Calculated properties

r2SCAN meta-GGA predicts that Ba<sub>2</sub>ZnSi<sub>3</sub> (space group Fmmm, No. 69) has an elastic stiffness constant C<sub>44</sub> of 41.3 GPa, an elastic stiffness constant C<sub>55</sub> of 49.1 GPa and an elastic stiffness constant C<sub>66</sub> of 40.7 GPa.
r2SCAN meta-GGA predicts that PrNi (space group Cmcm, No. 63) has an elastic stiffness constant C<sub>44</sub> of 25.1 GPa, an elastic stiffness constant C<sub>55</sub> of 18.0 GPa and an elastic stiffness constant C<sub>66</sub> of 19.6 GPa.
r2SCAN meta-GGA gives ordered Hf<sub>0.5</sub>Ti<sub>0.5</sub>Ir<sub>2</sub>Zn (space group P4/mmm, No. 123) an elastic stiffness constant C<sub>11</sub> of 400 GPa, an elastic stiffness constant C<sub>12</sub> of 126 GPa, an elastic stiffness constant C<sub>13</sub> of 191 GPa, an elastic stiffness constant C<sub>33</sub> of 337 GPa, an elastic stiffness constant C<sub>44</sub> of 138 GPa and an elastic stiffness constant C<sub>66</sub> of 80.0 GPa.
r2SCAN meta-GGA gives YNbB<sub>3</sub> (space group P2<sub>1</sub>/m, No. 11) an elastic stiffness constant C<sub>46</sub> of 15.5 GPa.
r2SCAN meta-GGA predicts that CeOs<sub>4</sub>B<sub>4</sub> (space group P4<sub>2</sub>/n, No. 86) has an elastic stiffness constant C<sub>11</sub> of 376 GPa, an elastic stiffness constant C<sub>12</sub> of 209 GPa, an elastic stiffness constant C<sub>13</sub> of 195 GPa, an elastic stiffness constant C<sub>33</sub> of 516 GPa, an elastic stiffness constant C<sub>44</sub> of 149 GPa and an elastic stiffness constant C<sub>66</sub> of 167 GPa.
r2SCAN meta-GGA gives LaY<sub>2</sub>InO (space group P4/mmm, No. 123) an elastic stiffness constant C<sub>11</sub> of 133 GPa, an elastic stiffness constant C<sub>12</sub> of 69.6 GPa, an elastic stiffness constant C<sub>13</sub> of 40.4 GPa, an elastic stiffness constant C<sub>33</sub> of 144 GPa, an elastic stiffness constant C<sub>44</sub> of 36.3 GPa and an elastic stiffness constant C<sub>66</sub> of 61.2 GPa.
r2SCAN+rVV10 gives Cs2SnSeS2 (space group C2/m) an elastic stiffness constant C<sub>11</sub> of 26.7 GPa, an elastic stiffness constant C<sub>12</sub> of 5.4 GPa, an elastic stiffness constant C<sub>13</sub> of 13.5 GPa, an elastic stiffness constant C<sub>22</sub> of 36.9 GPa, an elastic stiffness constant C<sub>23</sub> of 5.4 GPa and an elastic stiffness constant C<sub>33</sub> of 39.1 GPa.
r2SCAN+U predicts that Tl<sub>4</sub>VF<sub>7</sub> (space group C2/m, No. 12) has an elastic stiffness constant C<sub>46</sub> of -1.8 GPa.
r2SCAN meta-GGA gives Ni<sub>2</sub>Si (space group Pmmn, No. 59) an elastic stiffness constant C<sub>44</sub> of 72.7 GPa, an elastic stiffness constant C<sub>55</sub> of 81.2 GPa and an elastic stiffness constant C<sub>66</sub> of 110 GPa.
r2SCAN+U gives Mn<sub>3</sub>Cr<sub>3</sub>O<sub>8</sub> (space group C2/m, No. 12) an elastic stiffness constant C<sub>46</sub> of 19.6 GPa.
r2SCAN meta-GGA predicts that Fe<sub>5</sub>B<sub>6</sub> (space group Cmmm, No. 65) has an elastic stiffness constant C<sub>11</sub> of 472 GPa, an elastic stiffness constant C<sub>12</sub> of 159 GPa, an elastic stiffness constant C<sub>13</sub> of 121 GPa, an elastic stiffness constant C<sub>22</sub> of 502 GPa, an elastic stiffness constant C<sub>23</sub> of 144 GPa and an elastic stiffness constant C<sub>33</sub> of 349 GPa.
r2SCAN+U+rVV10 gives quadruple perovskite Cs<sub>4</sub>Bi<sub>2</sub>MnCl<sub>12</sub> an elastic stiffness constant C<sub>11</sub> of 33.2 GPa, an elastic stiffness constant C<sub>12</sub> of 12.8 GPa, an elastic stiffness constant C<sub>13</sub> of 13.6 GPa, an elastic stiffness constant C<sub>33</sub> of 36.4 GPa, an elastic stiffness constant C<sub>44</sub> of 10.3 GPa and an elastic stiffness constant C<sub>14</sub> of -0.3 GPa.
r2SCAN meta-GGA predicts that Sr<sub>3</sub>Pd<sub>2</sub>Ga<sub>4</sub> (space group C2/m, No. 12) has an elastic stiffness constant C<sub>44</sub> of 23.5 GPa, an elastic stiffness constant C<sub>55</sub> of 13.4 GPa, an elastic stiffness constant C<sub>66</sub> of 22.0 GPa, an elastic stiffness constant C<sub>15</sub> of -13.9 GPa, an elastic stiffness constant C<sub>25</sub> of -4.9 GPa and an elastic stiffness constant C<sub>35</sub> of -12.5 GPa.
r2SCAN meta-GGA predicts that Y<sub>2</sub>ScAuN (space group P4/mmm, No. 123) has an elastic stiffness constant C<sub>11</sub> of 199 GPa, an elastic stiffness constant C<sub>12</sub> of 42.1 GPa, an elastic stiffness constant C<sub>13</sub> of 62.3 GPa, an elastic stiffness constant C<sub>33</sub> of 243 GPa, an elastic stiffness constant C<sub>44</sub> of 60.0 GPa and an elastic stiffness constant C<sub>66</sub> of 65.5 GPa.
r2SCAN meta-GGA predicts that VP<sub>3</sub> (space group Imm2, No. 44) has an elastic stiffness constant C<sub>44</sub> of 138 GPa, an elastic stiffness constant C<sub>55</sub> of 153 GPa and an elastic stiffness constant C<sub>66</sub> of 77.9 GPa.
r2SCAN meta-GGA predicts that Sr2Ca5Sn3N2 (space group Cmmm) has an elastic stiffness constant C<sub>11</sub> of 105 GPa, an elastic stiffness constant C<sub>12</sub> of 24.2 GPa, an elastic stiffness constant C<sub>13</sub> of 26.0 GPa, an elastic stiffness constant C<sub>22</sub> of 70.9 GPa, an elastic stiffness constant C<sub>23</sub> of 25.0 GPa and an elastic stiffness constant C<sub>33</sub> of 98.7 GPa.
r2SCAN meta-GGA predicts that CrPd<sub>4</sub>Ag (space group Pmmm, No. 47) has an elastic stiffness constant C<sub>11</sub> of 236 GPa, an elastic stiffness constant C<sub>12</sub> of 133 GPa, an elastic stiffness constant C<sub>13</sub> of 92.6 GPa, an elastic stiffness constant C<sub>22</sub> of 196 GPa, an elastic stiffness constant C<sub>23</sub> of 139 GPa and an elastic stiffness constant C<sub>33</sub> of 237 GPa.
r2SCAN meta-GGA gives La2NiN3 (space group Immm) an elastic stiffness constant C<sub>11</sub> of 237 GPa, an elastic stiffness constant C<sub>12</sub> of 101 GPa, an elastic stiffness constant C<sub>13</sub> of 97.8 GPa, an elastic stiffness constant C<sub>22</sub> of 324 GPa, an elastic stiffness constant C<sub>23</sub> of 89.7 GPa and an elastic stiffness constant C<sub>33</sub> of 274 GPa.
r2SCAN meta-GGA gives Ti<sub>5</sub>Co<sub>4</sub>Cu (space group P4/mmm, No. 123) an elastic stiffness constant C<sub>11</sub> of 247 GPa, an elastic stiffness constant C<sub>12</sub> of 101 GPa, an elastic stiffness constant C<sub>13</sub> of 115 GPa, an elastic stiffness constant C<sub>33</sub> of 237 GPa, an elastic stiffness constant C<sub>44</sub> of 88.0 GPa and an elastic stiffness constant C<sub>66</sub> of 89.9 GPa.
r2SCAN+rVV10 gives Sb<sub>2</sub>AsSe<sub>2</sub> (space group C2/m, No. 12) an elastic stiffness constant C<sub>44</sub> of 42.8 GPa, an elastic stiffness constant C<sub>55</sub> of 7.4 GPa, an elastic stiffness constant C<sub>66</sub> of 16.8 GPa, an elastic stiffness constant C<sub>15</sub> of 0.8 GPa, an elastic stiffness constant C<sub>25</sub> of 2.1 GPa and an elastic stiffness constant C<sub>35</sub> of 1.5 GPa.
r2SCAN meta-GGA predicts that Sc12Co6Sb (space group Im-3) has an elastic stiffness constant C<sub>11</sub> of 126 GPa, an elastic stiffness constant C<sub>12</sub> of 54.6 GPa and an elastic stiffness constant C<sub>44</sub> of 43.3 GPa.
r2SCAN meta-GGA gives ZrTa<sub>2</sub>Mn<sub>9</sub> (space group R-3m, No. 166) an elastic stiffness constant C<sub>11</sub> of 207 GPa, an elastic stiffness constant C<sub>12</sub> of 19.4 GPa, an elastic stiffness constant C<sub>13</sub> of 33.3 GPa, an elastic stiffness constant C<sub>33</sub> of 220 GPa, an elastic stiffness constant C<sub>44</sub> of 78.6 GPa and an elastic stiffness constant C<sub>14</sub> of 1.1 GPa.
r2SCAN meta-GGA predicts that VFe<sub>4</sub>Pt<sub>5</sub> (space group P4/mmm, No. 123) has an elastic stiffness constant C<sub>11</sub> of 429 GPa, an elastic stiffness constant C<sub>12</sub> of 83.5 GPa, an elastic stiffness constant C<sub>13</sub> of 166 GPa, an elastic stiffness constant C<sub>33</sub> of 337 GPa, an elastic stiffness constant C<sub>44</sub> of 112 GPa and an elastic stiffness constant C<sub>66</sub> of 54.3 GPa.
r2SCAN meta-GGA predicts that ordered Ta<sub>0.75</sub>Nb<sub>0.25</sub>Mn<sub>2</sub> (space group P3m1, No. 156) has an elastic stiffness constant C<sub>11</sub> of 262 GPa, an elastic stiffness constant C<sub>12</sub> of 21.0 GPa, an elastic stiffness constant C<sub>13</sub> of 53.1 GPa, an elastic stiffness constant C<sub>33</sub> of 293 GPa, an elastic stiffness constant C<sub>44</sub> of 105 GPa and an elastic stiffness constant C<sub>14</sub> of -0.2 GPa.
r2SCAN meta-GGA gives Zr<sub>3</sub>Pt<sub>3</sub>As<sub>4</sub> (space group I-43d, No. 220) an elastic stiffness constant C<sub>11</sub> of 231 GPa, an elastic stiffness constant C<sub>12</sub> of 114 GPa and an elastic stiffness constant C<sub>44</sub> of 37.2 GPa.
r2SCAN meta-GGA gives gunningite (ZnSO<sub>4</sub>·H<sub>2</sub>O) an elastic stiffness constant C<sub>11</sub> of 148 GPa, an elastic stiffness constant C<sub>12</sub> of 71.5 GPa, an elastic stiffness constant C<sub>13</sub> of 36.6 GPa, an elastic stiffness constant C<sub>22</sub> of 89.1 GPa, an elastic stiffness constant C<sub>23</sub> of 33.1 GPa and an elastic stiffness constant C<sub>33</sub> of 85.5 GPa.
r2SCAN meta-GGA gives Y<sub>2</sub>Au<sub>3</sub>Zn<sub>6</sub> (space group P-62m, No. 189) an elastic stiffness constant C<sub>11</sub> of 82.9 GPa, an elastic stiffness constant C<sub>12</sub> of 72.1 GPa, an elastic stiffness constant C<sub>13</sub> of 94.9 GPa, an elastic stiffness constant C<sub>33</sub> of 102 GPa and an elastic stiffness constant C<sub>44</sub> of 33.5 GPa.
r2SCAN+rVV10 gives HfCl<sub>4</sub> (space group P2/c, No. 13) an elastic stiffness constant C<sub>46</sub> of -3.0 GPa.
r2SCAN meta-GGA gives MgNi<sub>2</sub>PdN (space group P4/mmm, No. 123) an elastic stiffness constant C<sub>11</sub> of 325 GPa, an elastic stiffness constant C<sub>12</sub> of 151 GPa, an elastic stiffness constant C<sub>13</sub> of 91.6 GPa, an elastic stiffness constant C<sub>33</sub> of 247 GPa, an elastic stiffness constant C<sub>44</sub> of 46.7 GPa and an elastic stiffness constant C<sub>66</sub> of 67.8 GPa.
r2SCAN meta-GGA gives Ag3AuIn3O8 (space group P-1) an elastic stiffness constant C<sub>11</sub> of 183 GPa, an elastic stiffness constant C<sub>12</sub> of 61.7 GPa, an elastic stiffness constant C<sub>13</sub> of 63.1 GPa, an elastic stiffness constant C<sub>22</sub> of 156 GPa, an elastic stiffness constant C<sub>23</sub> of 61.8 GPa and an elastic stiffness constant C<sub>33</sub> of 223 GPa.
r2SCAN meta-GGA gives Ba<sub>3</sub>Co(CN)<sub>3</sub> (space group P6<sub>3</sub>/m, No. 176) an elastic stiffness constant C<sub>11</sub> of 102 GPa, an elastic stiffness constant C<sub>12</sub> of 47.2 GPa, an elastic stiffness constant C<sub>13</sub> of 20.6 GPa, an elastic stiffness constant C<sub>33</sub> of 120 GPa and an elastic stiffness constant C<sub>44</sub> of 15.9 GPa.
r2SCAN meta-GGA gives YTa<sub>2</sub>Ru<sub>2</sub> (space group I4/mmm, No. 139) an elastic stiffness constant C<sub>11</sub> of 224 GPa, an elastic stiffness constant C<sub>12</sub> of 152 GPa, an elastic stiffness constant C<sub>13</sub> of 130 GPa, an elastic stiffness constant C<sub>33</sub> of 222 GPa, an elastic stiffness constant C<sub>44</sub> of 34.7 GPa and an elastic stiffness constant C<sub>66</sub> of 76.7 GPa.